- Ba2Ca2P2Se (space group I4/mmm): HSE theoretical energy gap 1.01 eV
- triclinic C22H24Cl2N2O4 (space group No. 2): HSE theoretical energy gap 2.63 eV